crystal & space group & method & result \\
\hline
CdBiSb & P1 & r2SCAN+rVV10 & states at the Fermi level per eV per atom of its element (Cd 4d) 0.011; states at the Fermi level per eV per atom of its element (Bi 6s) 0.035; states at the Fermi level per eV per atom of its element (Bi 6p) 0.52; states at the Fermi level per eV per atom of its element (Sb 5s) 0.036; states at the Fermi level per eV per atom of its element (Sb 5p) 0.45 \\
BiFeO6Sr2 & I4/m & r2SCAN+U & net moment 0.0 μB/atom \\
AlY5Zn2 & I4/mcm & DFT-r2SCAN & shear modulus 23.2 GPa; Young's modulus 61.0 GPa; Poisson ratio 0.32; density 4.81 g/cm³; hydrostatic bulk modulus 54.9 GPa; universal anisotropy index 0.64 \\
MgSn3Sr2Zn4 & P-4m2 & DFT-r2SCAN & field gradient Vzz (Sr) -2.41 ×10²¹ V/m²; field gradient's asymmetry (Sr) 0.99; quadrupole coupling size (Sr) 17.8 MHz; highest NQR line (Sr) 2.72 MHz; field gradient Vzz (Mg) -1.44 ×10²¹ V/m²; field gradient's asymmetry (Mg) 0.00 \\